First-principles data

According to PBE, zinc replacing aluminum in AlSc2N3 [P2_1/m] (1 in 4) (remark: doubtful) has a M_tot per cell of 0.000 μ_B and a maximum local spin moment of 0.000 μ_B.
According to PBEsol, a (1 1 0) slab of NbNO [I4_1md] (5.6 Å film) has an E_vac − E_VBM of 6.4 eV.